{"formula": "wurtzite GaN", "sg": "P63mc", "case": "Mn on Ga's site, charge +1, spin 3/2, about Cs symmetry, nucleus: Ga with 4 N at 1.93 to 2.00 Å, 3.2 Å from the atom with the most spin, mean of 2 alike", "xc": "HSE", "remark": "the isotropic part lacks core polarization", "smallest-magnitude principal value of the ⁶⁹Ga hyperfine tensor [MHz]": 20.3, "gallium-69 hyperfine parameter along the principal axis of second-strongest coupling [MHz]": 20.6, "largest-magnitude principal value of the ⁶⁹Ga hyperfine tensor [MHz]": 24.9}